| Crystal | Case | Functional | Remark | Energy relative to the wurtzite phase [meV per formula unit] |
|---|---|---|---|---|
| rock salt GaN with Hf on 12.5% of the cation sites and compensating vacancies on 4.17% of the cation sites | stress-free, one quasi-random Ga40Hf6N48 cell | PBEsol | the same calculation in r2SCAN+rVV10 missed its lab check | 548.2 |
| halite-type AlN with yttrium replacing 16.7% of the host cations | cell and ions relaxed to zero stress, single Al<sub>40</sub>Y<sub>8</sub>N<sub>48</sub> SQS cell | HSE06 on r²SCAN+rVV10 geometries | the same calculation in r2SCAN+rVV10 missed its lab check | 263.8 |
| sphalerite-structure AlN:La (25 at.% of cations) | cell and ions relaxed to zero stress, single Al<sub>36</sub>La<sub>12</sub>N<sub>48</sub> SQS cell | PBEsol | not checked against measurements | -82.0 |
| sphalerite-structure Al<sub>0.67</sub>Sc<sub>0.33</sub>N:Lu (4.17 at.% of cations) | cell and ions relaxed to zero stress, single Al<sub>30</sub>Sc<sub>16</sub>Lu<sub>2</sub>N<sub>48</sub> SQS cell | r2SCAN | not checked against measurements | 119.0 |